DFT results

1. a 5-atom Ag cluster on α-cristobalite SiO2(101) with 4.9 F per nm², unreacted with the surface: rev-vdW-DF2 (remark: the same calculation in r2SCAN+rVV10 missed its lab check; the program warned about an electronic state) energy of the heaped or upright form less the flat-lying form 0.05 eV
2. Bi_6/H:Si(100)-(2×1), each dimer atom singly H-capped, prior to any reaction with the substrate: rev-vdW-DF2 (remark: the same calculation in r2SCAN+rVV10 missed its lab check; the flat form isn't level) energy of the heaped or upright form less the flat-lying form -1.79 eV